Ga2AlInO6 (No. 146), at 6 GPa; DFT (PBEsol); change in volume -2.785 %
Co4GeSi3 (No. 146), at 4.5 GPa; DFT (PBE); change in volume -2.087 %
hexagonal nickel monoselenide, at 5 GPa; r2SCAN meta-GGA; change in volume -3.610 %
Ga2AlP3 (I-4m2), at 2 GPa; DFT (PBE); change in volume -2.379 %
anatase titanium(IV) oxide (No. 141), at 12 GPa; DFT (PBEsol); change in volume -6.113 %
In2SbF (P-6m2), at 4 GPa; rev-vdW-DF2; change in volume -11.43 %
PbSi3CGe3 (R3m), at 6 GPa; r2SCAN meta-GGA; change in volume -5.965 %
Ge2SiC (No. 156), at 0.5 GPa; rev-vdW-DF2; change in volume -0.941 %
BaHfH6 (R-3m), at 3 GPa; DFT (PBE); change in volume -3.432 %
NbRu (No. 123), at 10 GPa; DFT (PBEsol); change in volume -3.561 %
In2SSe2 (P3m1), at 3 GPa; PBE+D3(BJ); change in volume -6.995 %
rutile GeO2 (P42/mnm), at 8 GPa; DFT-LDA; change in volume -2.956 %
GeZr4O10 (I4/mmm), at 12 GPa; DFT (PBEsol); change in volume -4.397 %
Si2C3 (No. 160), at 6 GPa; DFT (PBEsol); change in volume -2.953 %
MnNbP2 (No. 164), at 1.5 GPa; DFT (PBE); change in volume -1.011 %
CdZn4Te5 (I-4m2), at 2 GPa; DFT (PBEsol); change in volume -3.705 %